DFT results

With r2SCAN, we obtain for Rh$_3$NiAs$_2$ (space group Ibam) a real relative permittivity (n² − k²) at 633 nm of 5.0 and an Im(ε) at 633 nm of 21. With r2SCAN, we obtain for CuMg$_{14}$Y (space group P$\bar{6}$m2) a real relative permittivity (n² − k²) at 633 nm of -23 and an Im(ε) at 633 nm of 14. With r2SCAN, we obtain for Zr4InSnN2 (space group P-6m2) a real relative permittivity (n² − k²) at 633 nm of 2.2 and an Im(ε) at 633 nm of 21. With r2SCAN, we obtain for La2Rh3AlSi4 (space group P-4m2) a real relative permittivity (n² − k²) at 633 nm of -0.69 and an Im(ε) at 633 nm of 11. With r2SCAN, we obtain for Ni4PtCu (space group Cmmm) a real relative permittivity (n² − k²) at 633 nm of -16 and an Im(ε) at 633 nm of 20. Calculations on Al$_5$CoZr (space group P4/mmm) with r2SCAN yield a real relative permittivity (n² − k²) at 633 nm of 3.2 and an Im(ε) at 633 nm of 17. Calculations on AuSn3Se4 (space group I4/mmm) with r2SCAN+rVV10 yield a real relative permittivity (n² − k²) at 633 nm of 2.6 and an Im(ε) at 633 nm of 39. Calculations on AuZr$_3$S (space group Cmcm) with r2SCAN yield a real relative permittivity (n² − k²) at 633 nm of -2.2 and an Im(ε) at 633 nm of 20. With r2SCAN, we obtain for Zn$_2$Ag$_8$Cu (space group C2/m) a real relative permittivity (n² − k²) at 633 nm of -18 and an Im(ε) at 633 nm of 2.5. Calculations on PtY$_3$Te (space group P2$_1$/m) with r2SCAN+rVV10 yield a real relative permittivity (n² − k²) at 633 nm of -0.83 and an Im(ε) at 633 nm of 12. With r2SCAN, we obtain for Co$_2$CaP$_2$ (space group P$\bar{3}$m1) a real relative permittivity (n² − k²) at 633 nm of -5.0 and an Im(ε) at 633 nm of 17. With r2SCAN, we obtain for Pt3Tl2 (space group P63/mmc) a real relative permittivity (n² − k²) at 633 nm of 3.0 and an Im(ε) at 633 nm of 37. With r2SCAN, we obtain for Y2InC (space group P63/mmc) a real relative permittivity (n² − k²) at 633 nm of 0.09 and an Im(ε) at 633 nm of 9.5. With r2SCAN, we obtain for CaPd3Al2 (space group P6/mmm) a real relative permittivity (n² − k²) at 633 nm of -15 and an Im(ε) at 633 nm of 12. Calculations on CdNi$_4$Nd (space group F$\bar{4}$3m) with r2SCAN yield a real relative permittivity (n² − k²) at 633 nm of -9.9 and an Im(ε) at 633 nm of 21. With r2SCAN, we obtain for SnNb$_4$B$_3$ (space group P6$_3$/mmc) a real relative permittivity (n² − k²) at 633 nm of 12 and an Im(ε) at 633 nm of 21.